- tetragonal LaCu$_6$Si$_2$ [P4/mmm]: r2SCAN+SOC (remark: doubtful: it includes the strain energy of another functional's geometry) formation energy -0.30 eV per atom
- tetragonal Co$_3$CuAl$_4$ [P4/mmm], (110) slab, t$_{film}$ = 6.0 Å: GGA-PBEsol density of states within about 0.2 eV of the Fermi level 0.782 states/eV per atom
- tetragonal FeCo$_4$Sb$_4$ [I4/m]: r²SCAN (remark: doubtful: it includes the strain energy of another functional's geometry) energy of mixing from Fe5Sb4 and Co5Sb4 in the I4/m structure -62.20 meV/atom
- Ti3Rh [Cmcm]: rVV10 (remark: doubtful: it includes the strain energy of another functional's geometry) formation energy -0.42 eV per atom
- tetragonal YbCuAs$_2$ [P4/nmm], (100) slab, t$_{film}$ = 5.8 Å: r2SCAN+SOC work function 4.48 eV
- Y3Sb2Te [P-3m1], (11-20) surface, 8.6 Å film: GGA-PBEsol density of states within about 0.2 eV of the Fermi level 0.481 states/eV per atom
- trigonal Hf$_3$Rh$_2$In$_3$ [P31m], neutral Rh$_\text{Hf}$, relative to the pure elements, supercell of 48 atoms: r2SCAN+SOC (remark: doubtful: it includes the strain energy of another functional's geometry) formation energy 1.42 eV
- monoclinic In$_3$AlAs$_2$Sb$_2$ [Cm], Se$_\text{Sb}$ (site 1 of 4), substitution level 1/8: rev-vdW-DF2 computed gap between filled and empty levels 0.000 eV
- Ga5AlN4P2 [R3], Fe substituting for Ga (next to 4 N), 1 in 10: LDA (remark: doubtful: it includes the strain energy of another functional's geometry) substitution energy 2.35 eV
- tetragonal Pt$_4$AuCu [P4/mmm], (110) slab, t$_{film}$ = 7.8 Å: vdW-DF3-opt2 density of states within about 0.2 eV of the Fermi level 1.197 states/eV per atom
- monoclinic TaNb$_2$MoS$_8$ [Cm], neutral Ta$_\text{Nb}$ (site 1 of 2), relative to the pure elements, supercell of 24 atoms: SevenNet-0 (machine-learned potential) (remark: doubtful: it includes the strain energy of another functional's geometry) formation energy -0.10 eV
- hexagonal ZrIrP [P-62m], (10-10) slab, t$_{film}$ = 16.6 Å: HSE computed band gap 0.00 eV
- rhombohedral Zr$_4$V$_3$N$_7$ [R3m], Sc$_\text{Zr}$ (site 2 of 4), doped with 25% scandium: GGA-PBEsol density of states within about 0.4 eV of the Fermi level 0.551 states/eV per atom
- cubic Co$_4$GaSe$_8$ [F-43m], (001) slab, t$_{film}$ = 5.0 Å: HSEsol computed band gap 0.00 eV
- rhombohedral scandium sesquitelluride [R-3]: GGA-PBEsol lowest optical phonon at the zone centre (negative if imaginary) 72.37 cm⁻¹
- monoclinic Rh$_2$AsSb [P2$_1$/c], (001) slab, t$_{film}$ = 5.8 Å: r2SCAN+SOC density of states within about 0.2 eV of the Fermi level 0.683 states/eV per atom
- tetragonal CaV$_2$Ga$_4$ [I4/mmm], (101) slab, t$_{film}$ = 8.1 Å: HISS density of states within about 0.2 eV of the Fermi level 0.343 states/eV per atom
- CoPtAl2 [P21]: r²SCAN volume 13.5 Å³ per atom
- triclinic CsVSSe$_2$ [P-1], (100) slab, t$_{film}$ = 10.9 Å: SOGGA largest spin moment on one atom 0.909 μB
- orthorhombic Hf$_2$TiSiGe [Pmc2$_1$]: HISS density of states within about 0.4 eV of the Fermi level 0.522 states/eV per atom, energy of mixing from Hf2TiSi2 and Hf2TiGe2 in the P4/mbm structure 0.617 meV/atom
- tetragonal Zr$_6$MoRh [I4/mmm], (100) slab, t$_{film}$ = 7.0 Å: GGA-PBEsol surface energy 1.76 J/m²
- rhombohedral Ta$_2$CrFe$_3$ [R-3m]: AM05 net magnetic moment 0.17 μB per atom
- Y3CTe [Cmcm]: r²SCAN density of states within about 0.4 eV of the Fermi level 0.694 states/eV per atom
- V3Cr3W2 [R-3m]: MS2 density of states within about 0.4 eV of the Fermi level 0.798 states/eV per atom
- tetragonal SrPdZnGa$_2$ [I-4m2]: r2SCAN+D3(BJ) density of states within about 0.4 eV of the Fermi level 0.455 states/eV per atom
- rhombohedral AgZn$_5$Ga$_4$ [R-3m], neutral Va$_\text{Ag}$, calculated in a cell of 40 atoms: r2SCAN+SOC density of states within about 0.4 eV of the Fermi level 0.268 states/eV per atom
- tetragonal TiNi$_2$Cu [P4/mmm], (110) slab, t$_{film}$ = 6.4 Å: r2SCAN+rVV10 density of states within about 0.2 eV of the Fermi level 0.469 states/eV per atom
- monoclinic niobium(IV) oxide [P2$_1$/c], (001) slab, t$_{film}$ = 10.1 Å: GGA-PBEsol computed smallest direct gap 0.472 eV
- tetragonal CsKPdH$_4$ [I-4m2], Rb$_\text{Cs}$, substitution level 1/4: r2SCAN0 computed widest gap near the Fermi level 4.656 eV, computed gap between filled and empty levels 4.656 eV
- h-TiAl$_2$, In$_\text{Ti}$, substitution level 1/12: vdW-DF (remark: doubtful: it includes the strain energy of another functional's geometry) substitution energy 2.79 eV
- WZnAl2 [I-4m2], (100) surface, 9.2 Å film: HSEsol (remark: doubtful: it includes the strain energy of another functional's geometry) surface energy 2.61 J/m²
- antiperovskite Ca3SnO [Pm-3m], As substituting for Sn, 1 in 8: GGA-PBEsol (remark: doubtful) substitution energy -0.23 eV